Computed values

We ran DFT (r2SCAN) on C on P's site next to P on In's site in zinc-blende InP (space group F-43m) (charge -1, C3v symmetry) and found that its P–C bond length at the defect (64-site supercell, single k-point) is 1.730 angstrom and its net μ_spin is 0 μ_B.